Formula  System  Method  Remark  Result
amorphous hafnium-oxygen (33.3 at.% Hf and 66.7 at.% O)  Sr dopant on a Hf site (Sr_Hf), mean over sites  DFT-HSE06  this method missed its lab check; a learned potential made the glass; only 1 of 6 sites gave a value  unrelaxed charge transition level from E_VBM, -2 → -1 in the -2 geometry 0.19 eV; vertical transition level (-2 → -1), depth below the conduction band minimum 5.44 eV
amorphous ZrO2  interstitial O, mean over sites  DFT-HSE06  this method missed its lab check; a learned potential made the glass; only 3 of 6 sites gave a value; often inside a band  unrelaxed charge transition level from E_VBM, 0 → +1 in the 0 geometry -0.07 eV; vertical transition level (0 → +1), depth below the conduction band minimum 5.31 eV
amorphous Si3N4  Se dopant on a N site (Se_N), mean over sites  DFT-HSE06  this method missed its lab check in oxides; a learned potential made the glass; only 1 of 6 sites gave a value  unrelaxed charge transition level from E_VBM, +1 → +2 in the +1 geometry -0.33 eV; vertical transition level (+1 → +2), depth below the conduction band minimum 4.80 eV
amorphous HfAl2O5  Cd on Hf's site, mean over sites  DFT-HSE06  this method missed its lab check; a learned potential made the glass; only 3 of 6 sites gave a value  unrelaxed charge transition level from E_VBM, -2 → -1 in the -2 geometry 0.33 eV; vertical transition level (-2 → -1), depth below the conduction band minimum 5.46 eV